## molybdenum phosphide (Mo$_5$P$_4$) (space group I4/m)
DFT-r2SCAN results
orbital-resolved DOS at E$_F$ for Mo 4d (eV⁻¹ per Mo atom): 0.54
orbital-resolved DOS at E$_F$ for P 3p (eV⁻¹ per P atom): 0.087